Calculated properties

compound; symmetry; case; method; remark; result
RhIn2; I4/mcm, #140; (101) surface plane, 8.6-Å-thick slab; r2SCAN meta-GGA; doubtful: it includes the strain energy of another functional's geometry; surface formation energy 0.85 J m-2
HgZn5S4Se2; P1, #1; neutral mercury-on-sulfur antisite (site 1 of 4), 24-atom supercell, elemental reference states; GGA-PBEsol; -; formation enthalpy 4.05 eV
B1 CdS; -; titanium atom occupying a cadmium lattice site, site fraction 1/27; r2SCAN+rVV10; doubtful: it includes the strain energy of another functional's geometry; energy of substitution -1.38 eV
Cs3As; P6_3cm, #185; sulfur atom occupying an arsenic lattice site, site fraction 1/6; r2SCAN+rVV10; -; energy of substitution -1.50 eV
Ti5TaIn4; P4/mmm; (110) surface, 8.3 Å film; GGA-PBEsol; -; WF 4.26 eV
Mg3SiTe; Pm-3m; -; PET-OMAD-S (machine-learned potential); -; Γ-point frequency of the computational cell's topmost phonon branch 468.7 1/cm
Rb2PdBr4Cl2; I4/mmm; -; GGA-PBEsol; -; B_0 14 GPa
Rb2MgCdF6; Fm-3m, #225; -; DD-RSH-CAM; -; "calculated largest spacing between adjacent energy levels near the Fermi level 11.51 eV; calculated ε(lowest unoccupied) − ε(highest occupied) 11.51 eV"
Au4Cu2LiZn2; C2/m, #12; -; PET-OMAD-S (machine-learned potential); -; "G_VRH 32.79 GPa; Hill Young's modulus E_H 90.56 GPa; Γ-point frequency of the computational cell's topmost phonon branch 414.2 1/cm; energy relative to the composition-weighted average of Au4Cu2Zn3 and Au4Cu2Li3 in their C2/m forms -11.72 meV per atom; ν (Hill average) 0.381; polycrystalline longitudinal sound velocity 3.561 km s⁻¹"
tetragonal Nb4N3; -; cadmium atom occupying a niobium lattice site (5-fold site), site fraction 1/20; r2SCAN meta-GGA; -; "length of lattice vector a 4.415 Å; length of lattice vector c 8.618 Å; average distance from the impurity site to the 5 nearest atoms 2.418 Å; volumetric strain based on volume per atom 0.893 %"
InAl2B; C2/m, #12; -; HSE06 hybrid DFT; -; average volume per atom 17.7 Å3/atom
HBiSe2O6; Cc, #9; -; r2SCAN+D3(BJ); -; average volume per atom 14.6 Å3/atom